DFT results

Formula; Theory; Remark; Result
Ge/Zn0.875Mg0.125S0.375Se0.625 on Ge(110); HSE06+SOC; -; "VBM of Ge relative to Zn0.875Mg0.125S0.375Se0.625 1.79 eV; theoretical band gap Eg of Ge 0.716 eV; theoretical band gap Eg of Zn0.875Mg0.125S0.375Se0.625 2.56 eV"
amorphous Al2O3 covered by Ru3La; r²SCAN; "a learned potential made the glass; this method failed a lab check: effective work function on HfO₂"; effective gate work function φm,eff 3.53 eV
monolayer PtS2 on Bi(0001); r2SCAN+rVV10 with HSE06 band edges; this method failed a lab check: a barrier's change between two contacts, against spectra; "n-type Schottky barrier 0.492 eV; p-type Schottky barrier 2.16 eV"
trigonal La2O3(01-11) covered by face-centered cubic Pd(110); r2SCAN+rVV10 with HSE06 band edges; this method failed a lab check: a barrier's change between two metals on one substrate; "n-type Schottky barrier 2.82 eV; p-type Schottky barrier 2.45 eV"
thortveitite-type Ca2As2O7; derived from HSE06 and from an estimate of the branch point (r2SCAN); -; shifted charge neutrality level (CNL) above the VBM 3.817 eV
monolayer BiOCl on Cu(100); r2SCAN+rVV10 with HSE06 band edges; this method failed a lab check: a barrier's change between two contacts, against spectra; p-type Schottky barrier 3.88 eV
cubic Mg2Ge(110)/half-Heusler YPtSb(110); r2SCAN+rVV10; -; "separation work 1.84 J/m2; minimum atom–atom distance between film and substrate 2.64 angstrom; interface dipole potential step ΔV -0.0811 eV"
Sn(100) on SnO2(110) (rutile structure); r2SCAN+rVV10 with HSE06 band edges; -; n-type Schottky barrier -0.269 eV
orthorhombic ThS2(001) covered by face-centered cubic Ag(111), coincidence cell 2; r2SCAN+rVV10 with HSE06 band edges; this method failed a lab check: a barrier's change between two metals on one substrate; "n-type Schottky barrier 0.121 eV; p-type Schottky barrier 1.53 eV"
rhombohedral NaLuS2(0001) on a cubic CaS(100) substrate, coincidence cell 2; r2SCAN+rVV10 with HSE06 band edges; -; "VBM of NaLuS2 relative to CaS 0.846 eV; CBM of NaLuS2 relative to CaS 0.698 eV"
Fm-3m K2SiF6(110) on Fm-3m BaF2(110), fit 2; r2SCAN+rVV10; -; "separation work 0.353 J/m2; minimum atom–atom distance between film and substrate 2.59 angstrom; interface dipole potential step ΔV 1.02 eV"
orthorhombic LaScO3(100) covered by cubic TaC(100); r2SCAN+rVV10 with HSE06 band edges; this method failed a lab check: a barrier's change between two metals on one substrate; "n-type Schottky barrier 1.74 eV; p-type Schottky barrier 4.10 eV"